Computed values

Co [P6_3/mmc], (0001) cleavage with Bi replacing Co atoms at the fracture plane, Bi areal density 4.78 nm⁻², i.e. 1 per 4 in-plane primitive cells, uncharged cell, interlayer spacing 1.98 Å at the cut / r²SCAN on rescaled PBEsol geometries (remark: not checked against measurements) / change in the rigid work of separation per Bi atom (from the pure crystal's) -2.21 eV / peak traction (in rigid separation, estimated at PBEsol's peak opening) 21.0 GPa / relative change in the peak traction (from the pure crystal's, estimated at PBEsol's peak opening) -39.6 %